First-principles data

Within r2SCAN, a Na/In2AsP(001) stack is found to have a specific interfacial energy of -0.686 J m⁻².

the MgBr2(0001)/MoSe2(0001) interface was studied in r²SCAN+rVV10, where its work per unit area to separate the interface into two free surfaces equals 0.224 J m⁻², its minimum distance across the interface d_min equals 3.67 Å and its interface dipole (ID) equals -0.0898 eV.

a film of Fe(110) on SrMoO4(112) (scheelite type) was studied in r²SCAN+rVV10 with HSE06 band edges, where its φ_Bn equals 0.711 eV.

Within r2SCAN, the (131) facet of tantalum boride (Ta5B6) [No. 65] is found to have a workfunction of 4.39 eV.

Within r²SCAN+rVV10 with HSE06 band edges, a Nb2AlC(0001)/AlGaN2(100) [wurtzite (11-20)] Schottky contact (remark: this method failed a lab check: a barrier's change between two metals on one substrate) is found to have a φ_Bn of 1.58 eV and a φ_Bp of 2.81 eV.

When the interface of TiO2 with ZnO is measured, the valence band offset is 0.57 eV (ZnO's edge is the higher, TiO2 is anatase) and the conduction band offset is 0.1 eV (ZnO's edge is the higher, nanostructure, ZnO nanosheets on rutile TiO2 nanowires, XPS and optical gaps). ZnO(11-20) on TiO2(112) (I41/amd) was studied in r²SCAN+rVV10 with HSE06 band edges, where its valence band offset (ZnO relative to TiO2) equals 0.354 eV and its conduction band offset (ZnO relative to TiO2) equals -0.717 eV.

Within r²SCAN+rVV10, the HoHg(110)/ZrSe3(001) interface (remark: this method failed a lab check: work of separation) is found to have a work per unit area to separate the interface into two free surfaces of 2.02 J m⁻².

Within HSE06+SOC, the interface of SiGe (Ge fraction 0.375) with Si0.34375Ge0.5625Sn0.09375, (001) orientation, at the in-plane lattice constant of Si0.625Ge0.375 is found to have a conduction band offset (Si0.34375Ge0.5625Sn0.09375 relative to Si0.625Ge0.375) of 0.0905 eV, a valence band offset (Si0.625Ge0.375 relative to Si0.34375Ge0.5625Sn0.09375) of -0.505 eV, a calculated bandgap of Si0.625Ge0.375 of 0.990 eV and a calculated bandgap of Si0.34375Ge0.5625Sn0.09375 of 0.576 eV.

Within HSE06 with r²SCAN's spin-orbit shift, 1L-MoTe2/1L-MoSSe is found to have a calculated bandgap of MoSSe of 1.94 eV and a calculated bandgap of MoTe2 of 1.37 eV.

the Pd(100)/4H SiC(11-20) interface was studied in r²SCAN+rVV10, where its minimum distance across the interface d_min equals 2.06 Å and its interface dipole (ID) equals -0.181 eV.

the Zr(0001)/TmIn3(111) interface was studied in r²SCAN+rVV10, where its work per unit area to separate the interface into two free surfaces equals 2.90 J m⁻², its minimum distance across the interface d_min equals 3.10 Å and its contact potential difference V_CPD equals 0.261 eV.

KAuO2(010) on InP(100) was studied in r²SCAN+rVV10 with HSE06 band edges, where its valence band offset (KAuO2 relative to InP) equals -1.87 eV and its conduction band offset (KAuO2 relative to InP) equals -0.357 eV.